Calculated properties

SrPd5Sn3 [Cmcm] | r²SCAN+rVV10 | density: 8.62 g/cc | energy relative to competing phases: 52 meV/atom | cohesive energy: 4.45 eV/atom | N(EF): 0.43 per eV per atom
LiY2Mg10Si [P4/nmm] | r²SCAN | density: 2.37 g/cc | energy relative to competing phases: 97 meV/atom | cohesive energy: 2.35 eV/atom | N(EF): 0.55 per eV per atom
Mg24Zn7TiS32 [Pm-3m] | GGA-PBEsol | density: 3.21 g/cc | energy relative to competing phases: 83 meV/atom | N(EF): 0.20 per eV per atom
LiCaLuMgS4 [P2/m] | GGA-PBEsol | density: 4.01 g/cc | energy relative to competing phases: 14 meV/atom
ZrZn3Al4 [P4/mmm] | r²SCAN | density: 5.12 g/cc | energy relative to competing phases: 76 meV/atom | cohesive energy: 3.25 eV/atom | N(EF): 0.36 per eV per atom
Zr18Sn6Si3O [Amm2], no spin | r²SCAN | density: 6.80 g/cc | cohesive energy: 5.77 eV/atom | N(EF): 0.30 per eV per atom
NaMg4Al [P-6m2] | r²SCAN+rVV10 | density: 1.81 g/cc | cohesive energy: 1.95 eV/atom | N(EF): 0.405 per eV per atom
Be2SiO4 [R-3] | r²SCAN | density: 2.97 g/cc | energy relative to competing phases: -15 meV/atom | cohesive energy: 6.39 eV/atom; vs experiment: density 2.98 g/cm³ (phenakite, measured specific gravity)
Co20B7 [I4] | r²SCAN | density: 8.30 g/cc | energy relative to competing phases: 70 meV/atom | cohesive energy: 5.18 eV/atom | N(EF): 0.57 per eV per atom
CsAl3Sb2Te2 [R3m] | HSE06+D3 | density: 4.54 g/cc | energy relative to competing phases: 239 meV/atom
Y12Co35PdB24 [Cmmm] | r²SCAN | density: 7.44 g/cc | cohesive energy: 5.51 eV/atom | N(EF): 0.269 per eV per atom
HgBeO2 [I-42d] | r²SCAN+rVV10 | density: 9.38 g/cc | energy relative to competing phases: 136 meV/atom | cohesive energy: 4.18 eV/atom
Ni2Al4Se [R-3m] | r²SCAN | density: 4.35 g/cc | energy relative to competing phases: 122 meV/atom | cohesive energy: 4.32 eV/atom | N(EF): 0.31 per eV per atom
KZr5N5 [P4/nmm] | r²SCAN+rVV10 | density: 4.81 g/cc | energy relative to competing phases: 193 meV/atom | cohesive energy: 6.62 eV/atom | N(EF): 0.39 per eV per atom
Ag3CrF6 [P21/c] | r²SCAN | density: 5.92 g/cc | energy relative to competing phases: -5 meV/atom | cohesive energy: 3.71 eV/atom
LiIr [P-6m2] | r²SCAN | density: 12.48 g/cc | energy relative to competing phases: 24 meV/atom | cohesive energy: 4.61 eV/atom | N(EF): 0.54 per eV per atom
ordered Ba0.5Ca0.5H2 [P4/nmm] | r²SCAN | density: 3.18 g/cc | cohesive energy: 2.87 eV/atom
Al3TiMo6N12 [P312] | r²SCAN | density: 6.73 g/cc | cohesive energy: 5.84 eV/atom | N(EF): 0.24 per eV per atom
lanthanum oxynitrate (LaO(NO3)) [P-62m] | r²SCAN | density: 4.58 g/cc | cohesive energy: 5.14 eV/atom
PdZr8SbAs3Te8 [R-3m] | r²SCAN | density: 6.77 g/cc | energy relative to competing phases: 57 meV/atom | cohesive energy: 4.83 eV/atom | N(EF): 0.47 per eV per atom
Zn8Ta7O24(NSO3) [Pm] | r²SCANh | density: 6.52 g/cc | energy relative to competing phases: 129 meV/atom
Sc5As2 [Cmcm] | GGA-PBEsol | density: 4.49 g/cc | energy relative to competing phases: 40 meV/atom | N(EF): 1.04 per eV per atom
niobium ditelluride (NbTe2) [P63/mmc] | r²SCAN+rVV10 | density: 6.93 g/cc | energy relative to competing phases: -49 meV/atom | cohesive energy: 4.47 eV/atom | N(EF): 0.32 per eV per atom; vs experiment: NbTe2 (hexagonal): density 7.62 g/cm³
Na2Hf8C7O2 [R-3m] | r²SCAN+rVV10 | density: 10.44 g/cc | energy relative to competing phases: 24 meV/atom | cohesive energy: 7.51 eV/atom | N(EF): 0.18 per eV per atom